Computed values

We ran G₀W₀@r2SCAN on Sr2Ga2SiO7 (P21) and found that its smallest vertical quasi-particle gap at the G₀W₀ level with an r²SCAN reference is 6.52 eV and its r2SCAN-based G0W0 direct–fundamental gap difference is 0.17 eV.
When GeP<sub>2</sub> (Pbam) (start: r²SCAN) is calculated with G₀W₀@r2SCAN, the smallest vertical quasi-particle gap at the G₀W₀ level with an r²SCAN reference is 2.03 eV and the r2SCAN-based G0W0 direct–fundamental gap difference is 0.00 eV.